compound, space group, method, lowest optical-branch frequency at the BZ center (negative for an imaginary mode) [1/cm]
AgBeCuGeS4, "I-4, #82", DFT-PBEsol, 68.23
Sn3PbSi2, Imm2, PET-OMat-S (machine-learned potential), 32.50